DFT results

amorphous SiO₂ with 4.1 OH/nm², (1-ethyl-1,4-cyclohexadiene)(ethylbenzene)ruthenium adsorbed on a full inhibitor layer of acetic acid (bound by AcOH + OH* → C2H3O2* + H2O; 3.4 per nm²), less one molecule per cell,, 1.45 nm² supercell by transition-state theory on HSE06-D3(BJ)//r2SCAN+rVV10 (remark: not checked against measurements; crowded by its periodic images; one patch of a glass that a learned potential made; the slab has a lower form; with estimated vibrations) -> Arrhenius E_des for intact molecular desorption at 250 °C 0.78 eV, log10 of the molecular desorption rate constant in s⁻¹ at 150 °C 9.7, log10 of the molecular desorption rate constant in s⁻¹ at 250 °C 11.5, log10 of the molecular desorption rate constant in s⁻¹ at 350 °C 12.7